DFT results

## amorphous InGaZnO4, O atom (bonded to 4 Zn; 3.23 Å from the defect) at interstitial H (charge -1; as a hydroxyl; nearest metals In at 2.5 Å, In at 2.5 Å, In at 2.6 Å, Zn at 2.9 Å and Ga at 3.1 Å)
LAK on r²SCAN geometries results
remark: such values missed their lab check; a learned potential made the glass; metals trap two of the electrons, and in HSE06 such forms are almost never as stable as charge +1; includes a lasting rearrangement of the glass
quadrupole coupling C_Q of ¹⁷O: 2.21 MHz

## β-Si3N4, germanium at the nitrogen position (GeN), on N bonded to 3 Si at 1.73 Å on average, magnetization 1 μB per cell at charge 0 and 0 μB per cell at charge -1, not the lowest-energy form at charge -1
HISS results
remark: one charge is never the lowest (negative U); this method missed its lab check
transition level above valence band (0/-1): 4.80 eV
transition level below conduction band (0/-1): 1.82 eV

## amorphous mixed oxide of indium, gallium and zinc in the atomic proportions 5:1:6, Zn atom (bonded to 4 O; 2.96 Å from the defect) at an O vacancy (charge +2; the missing O was bonded to 2 In and 2 Zn; nearest metals Zn at 2.3 Å, In at 2.4 Å, Zn at 2.5 Å, In at 2.6 Å and Zn at 3.0 Å)
HSE06 on r²SCAN geometries results
remark: such values missed their lab check; a learned potential made the glass
quadrupole coupling C_Q of ⁶⁷Zn: 18.3 MHz

## one antimony atom on an unsupported, defect-free monolayer of 1H-MoS2
rev-vdW-DF2 on r²SCAN+rVV10 geometries results
remark: the same calculation in r2SCAN+rVV10 missed its lab check
binding energy (at its deepest site, against the free atom, positive if bound): 0.49 eV
energy relative to the free atom (at the transition state for passing through): 5.58 eV

## tetragonal BaTiO3 with Na replacing Ba at the 180° domain wall on (100), a and b locked to those of SrTiO3, defect with q = -1 at (0, 0, 0) (non-polar parent cell, fractional), A_wall = 65 Å² per defect, flat-wall switching path
LDA on r²SCAN+rVV10 geometries results
remark: not checked against measurements; the defect partly reverses its neighbours; uncorrected for its images' field, which can attract the wall; may not be converged with the cell's length
barrier for the wall to step through the defect (easier direction): 0.376 eV
barrier for the wall to step through the defect (harder direction): 0.431 eV
highest overall climb for the wall to pass the defect (easier direction): 0.432 eV
highest overall climb for the wall to pass the defect (harder direction): 0.433 eV

## amorphous SiO2 film surface with an areal OH density of 4.1/nm², reaction [C8H10O2Si]H* + RuO4 → [C8H10O2Si]ORuO2(OH)* at a full inhibitor layer of trimethoxy(phenyl)silane (bound by SiPh(OMe)3 + H* → SiC8H11O2* + CH4O; 2.1 per nm²), less one molecule per cell,, slab cell with a surface area of 1.45 nm²
rev-vdW-DF2//r²SCAN+rVV10 results
remark: not checked against measurements; one patch of a glass that a learned potential made; the reference layer relaxed to a lower form; the slab has a lower form
reaction energy (from the separated reactants to the adsorbed products): -1.29 eV

## CoSi2 in Fm-3m, No. 225, randomly distributed P_Si substitutional defects, Si-site fraction 4%, overall site fraction 2.9/100
DFT-PBEsol results
root-mean-square displacement of the atoms from their lattice sites: 0.03 Å
largest principal strain against the perfect crystal at equal volume (in any cell, uncertain by up to 2 points): 0.3 %

## the aqueous cleavage of the Si-C bond of Si(OH)F2-CH2SiH3 (a cluster model of SiC or SiCO) by acid hydrolysis with H3O⁺, 3 further explicit waters, etchant at 1 mol/L, associative path
r²SCAN-D4/SMD//B3LYP-D4 results
remark: this method missed its lab check; probably too high, as the hydronium must stay beside the bond
Gibbs energy barrier at 25 °C (largest rise from the reactants or any minimum reached first): 169.9 kJ/mol
log10 of the Eyring rate per bond in s⁻¹ (25 °C, 1 mol/L of etchant): -17.0

## Si-I, nickel interstitial adjacent to substitutional zinc (Ni_i–Zn_Si), total magnetization (μB): 2 for q = 0, 1 for q = -1
hybrid DFT (HSE06) results
remark: the spin is unsure; such values missed their lab check
emission width at 0 K (electron capture at charge 0): 0.09 eV
emission width at 0 K (hole capture at charge -1): 0.10 eV

## NiAl(110) (clean surface), surface Ni atom (bonded to 6 Al and 4 Ni, and to Br of the adsorbate; 0.2 Å below the adsorbate-free surface's top heavy atom; one of 2 alike) beside adsorbed atomic Br, coverage 1.08 × 10¹⁴ cm⁻²
r²SCAN on r²SCAN+rVV10 geometries results
Bader charge of Ni (ground state): -1.41 e
Bader charge of Ni (with the core hole, counting its charge): -0.63 e

## tetragonal (P42/nmc) HfO2:Nd with Nd at a cation-site fraction of 12.5% and compensating V_O at an O-site fraction of 3.12%, relaxed lattice parameters and positions (zero stress), one Hf28Nd4O62 SQS, no configurational averaging
HSE06 on r²SCAN+rVV10 geometries results
remark: not checked against measurements; the polar phase is strongly distorted; the tetragonal cell is distorted, and is tetragonal only on average; 4f levels left out
highest filled level relative to the polar Pca21 phase's (aligned at the anions): -0.08 eV
lowest empty level relative to the polar Pca21 phase's (aligned at the anions): 0.12 eV

## gas-phase reaction Al(CH3CH(CH2)CH3)2Cl → Al(CH3CH(CH2)CH3)Cl + CH3CH(CH2)CH3
a collision-limit estimate on r²SCAN-D4//PBE0-D3(BJ) with Lindemann falloff results
remark: not checked against measurements
log10 of an upper bound on the rate constant in s⁻¹ (300 °C, in 100 Pa of N2): -6.8

## gas-phase dissociative ionization e⁻ + SiH2(NEt2)2 → SiH2(NEt2) + NEt2⁺ (rearranged) + 2 e⁻
ωB97M-V//ωB97X-D3(BJ) results
remark: not checked against measurements
thermochemical threshold energy at 0 K: 9.09 eV

## bare Mo(110) surface, ordered monolayer of the phosphonic acid C12H11O3P (R-PO(OH)2 → RPO3H* + ½ H2, R = biphenyl-4-yl), Γ = 4.77 molecules nm⁻², 2/cell
BEEF-vdW on rev-vdW-DF2 geometries results
remark: not checked against measurements
reaction energy per molecule (from the uncoated surface and the gas, negative if favourable): -2.79 eV
work function of the uncoated surface: 4.79 eV

## amorphous indium zinc oxide with an atomic In:Zn ratio of 5:1, O atom (neighbours Zn at 1.97 Å (which has 4 O), In at 2.12 Å (6 O), In at 2.20 Å (4 O), In at 2.39 Å (6 O); 3.05 Å from the defect) at an O vacancy (charge +1; the missing O was bonded to 2 In and 1 Zn; nearest metals In at 1.6 Å, Zn at 2.1 Å, In at 2.5 Å, In at 2.6 Å and Zn at 2.7 Å)
LAK on r²SCAN geometries results
remark: a learned potential made the glass; it may ionize in a larger cell; this form is never the stable one in HSE06
net s spin on the atom (in its PAW sphere): 0.007 electrons
net p spin on the atom (in its PAW sphere): 0.069 electrons

## C3≡Si• dangling bond near the Al2O3/4H-SiC(0001) interface, 0.8 Å into the 4H-SiC from interface 1, the Si face, (0001), of 4H-SiC against Al2O3, total charge 0, reaction: Si• + H2O → Si-OH + H
LC-ωPBE results
remark: one path at one site in one model; an end point may not be fully relaxed; more than one step, with one saddle converged; the path dips below its end; not checked against measurements
reverse barrier: 1.20 eV

## clean Ir(111) surface, N atom (in H3N2; bonded to H and N, and to 2 Ir of the surface) of the adsorbed product of the step N2H4 → NHNH2* + H* (N2H4 dissociates at a bond to H), coverage 0.98 × 10¹⁴ cm⁻²
PBEsol ΔSCF on r²SCAN+rVV10 geometries results
remark: not checked against measurements; the product may have lower forms
core-level N 1s binding-energy shift (relative to N bonded to 2 H and N in gaseous N2H4, after adding the adsorbate-free surface's work function): -0.52 eV

## monoclinic HfO2 in P2_1/c, No. 14, nickel at the hafnium position (NiHf), total magnetization (μB): 1 for q = +1, 2 for q = 0
HISS results
remark: the same atoms are lower as another defect; the spin is unsure; this method missed its lab check
transition level above valence band (+1/0): 0.77 eV
transition level below conduction band (+1/0): 5.81 eV

## amorphous indium zinc oxide with an atomic In:Zn ratio of 1:3, Zn atom (with a share of the trapped electrons; neighbours O at 1.95, 2.04 and 2.11 Å; nearest metal Zn at 2.48 Å; 1.89 Å from the defect) at an O vacancy holding one H (charge -1; as H on metal; the missing O was bonded to 1 In and 3 Zn; nearest metals Zn at 1.9 Å, Zn at 2.0 Å, Zn at 2.1 Å, In at 2.1 Å and Zn at 3.0 Å)
DFT (r2SCAN) results
remark: not checked against measurements; a learned potential made the glass; it may ionize in a larger cell; metals trap two of the electrons, and in HSE06 such forms are almost never as stable as charge +1; without the cell's charged background, about 0.2 eV higher per unit of positive charge; with the core hole its sign may differ
initial-state Zn 1s binding-energy shift (relative to its element's mean in the defect-free film): 0.71 eV
initial-state Zn 1s binding-energy shift (relative to the same atom without the defect): 0.42 eV

## reaction Co(CH2CHCH2)(CO)3(g) + 2 Al(CH3)2Cl(g) → CoAl(s) + Al(CH3)Cl2(g) + CH3CHCH2(g) + 3/2 C2H4(g) + 3 CO(g) + H2(g)
ωB97M-V with measured sublimation enthalpies and rev-vdW-DF2's formation energy of the solid results
remark: this method missed its lab check
reaction enthalpy at 298 K: 0.14 eV

## reaction Ti(CH3)2(Cp)* → Ti(CH3)2* + (Cp)* on Al-terminated Al3Ti(110)
harmonic transition-state theory on optB88-vdW//rev-vdW-DF2 results
remark: the same calculation in rev-vdW-DF2 missed its lab check on barriers; only an estimate, as no saddle converged
log10 of the forward rate constant in s⁻¹ (200 °C): 0.7
log10 of the forward rate constant in s⁻¹ (300 °C): 2.8
log10 of the forward rate constant in s⁻¹ (400 °C): 4.3
log10 of the backward rate constant in s⁻¹ (300 °C, per site at unit coverages): 6.0

## cleavage of oxygen from surface-bound MoO2Br, with MoOBr and O both staying adsorbed, on tetragonal MoSi2(112) terminated by silicon
harmonic transition-state theory on optB88-vdW//rev-vdW-DF2 results
remark: the same calculation in rev-vdW-DF2 missed its lab check on barriers; the surface itself rearranges
log10 of the forward rate constant in s⁻¹ (200 °C): 2.1
log10 of the forward rate constant in s⁻¹ (300 °C): 4.0
log10 of the forward rate constant in s⁻¹ (400 °C): 5.3

## amorphous mixed oxide of indium, gallium and zinc in the atomic proportions 3:1:1, O atom (bonded to 1 In and 2 Ga at 1.83 to 2.14 Å), pristine structure from quench run 2
r²SCAN with semicore states results
remark: such values missed their lab check; a learned potential made the glass
quadrupole coupling C_Q of ¹⁷O: 4.67 MHz

## an isolated pair of neutral Nb and Ag atoms, lowest electronic state found, classical scattering by the repulsive part of the potential, by centre-of-mass energy
scalar-relativistic ωB97M-V results
remark: not checked against measurements
momentum-transfer cross section (at 100 eV): 4.80 Å²
momentum-transfer cross section (at 300 eV): 3.10 Å²
momentum-transfer cross section (at 1000 eV): 1.80 Å²
momentum-transfer cross section (at 3000 eV): 0.969 Å²

## interstitial H in a stack of amorphous Al2O3 between Ru(0001) electrodes, 9.0 Å from the electrode's outer plane at interface 2, in the amorphous Al2O3, 10.5×10¹³ per cm²
hybrid DFT (HSE06) results
remark: one site in one model; run without spin
number of Bader electrons that the electrode gains from the defect: 0.72
length of the H atom's shortest bond, to O: 0.990 Å
Bader charge of the H atom: 0.64 e

## formation of the CO⁺/Rh(C2H4)⁻ ion pair in electron collisions with free Rh(C2H4)(CO) molecules
PBE0-D3(BJ)//ωB97X-D3(BJ) results
remark: not checked against measurements
thermochemical threshold energy at 0 K: 15.38 eV

## gas-phase reaction Sc(iPr)Cl2 → ScCl2 + iPr
a collision-limit estimate on r²SCAN-D4//PBE0-D3(BJ) results
remark: not checked against measurements
log10 of an upper bound on the high-pressure rate constant in s⁻¹ (200 °C): -8.2
log10 of an upper bound on the high-pressure rate constant in s⁻¹ (300 °C): -3.5
log10 of an upper bound on the high-pressure rate constant in s⁻¹ (400 °C): -0.2

## gas-phase reaction Al(CH2CHCH2)Cl2 → AlHCl2 + CH2CCH2
ωB97M-V//PBE0-D3(BJ) results
remark: this method missed its lab check on main-group barriers; a bond opens before this saddle, over an unknown barrier
activation enthalpy at 298 K (one step): 189.5 kJ/mol

## β-SiC, tungsten at the carbon position (WC), off-centre W configuration, q = +2, n_def = 1 × 10^20 cm^-3, phonon–electron scattering omitted
r²SCAN + T-matrix and Boltzmann transport results
remark: this method missed its lab check on dopants that give free carriers; the defect's scattering is probably a little low
mean phonon-defect scattering rate from the force-constant change alone (2 THz): 0.28 ns⁻¹
mean phonon-defect scattering rate from the force-constant change alone (3 THz): 1.6 ns⁻¹
mean phonon-defect scattering rate from the force-constant change alone (4 THz): 6.5 ns⁻¹
mean phonon-defect scattering rate from the force-constant change alone (6 THz): 110 ns⁻¹
mean phonon-defect scattering rate from the force-constant change alone (8 THz): 190 ns⁻¹
mean phonon-defect scattering rate from the force-constant change alone (12 THz): 130 ns⁻¹

## C15 Al2Sc, r2SCAN-relaxed structure
DFT (r2SCAN) results
ballistic conductance per area (across the (001) plane): 0.528 ×10¹⁵ S/m²
ballistic conductance per area (across the (110) plane): 0.544 ×10¹⁵ S/m²
ballistic conductance per area (across the (111) plane): 0.545 ×10¹⁵ S/m²

## self-trapped holes (a peroxide at charge +2) in amorphous Ga-Zn oxide (Ga:Zn = 2:1), on atoms within a few Å of an O site at the top of the valence band, originally bonded to Ga at 1.86 Å, Zn at 1.88 Å, Zn at 2.00 Å
DFT (r2SCAN) results
remark: a learned potential made the glass; not checked against measurements, and a related check on crystals missed; one site in one model; includes a lasting rearrangement of the glass; the holes would rather be in the valence band
transition level below conduction band (+2/0): 2.07 eV
transition level above valence band (+2/0): -0.41 eV

## C in Fd-3m, vacancy of C, charge -2, spin 1, about C3v symmetry
DD-PBE0 on HSE06 geometries results
remark: such values missed their lab check; not corrected for spin contamination
zero-field splitting D (spin-spin part only): 3299 MHz
size of the zero-field splitting E (spin-spin part only): 0.00 MHz